crystal & space group & system & functional & interatomic distance d_H–W from the defect H, averaged over 3 adjacent W atoms [Å] \\
\hline
2H-WS2 & P63/mmc & Mo on W's site next to interstitial H, 2H polytype, at the measured lattice, charge +1, Cs symmetry & HSE06 & 1.851 \\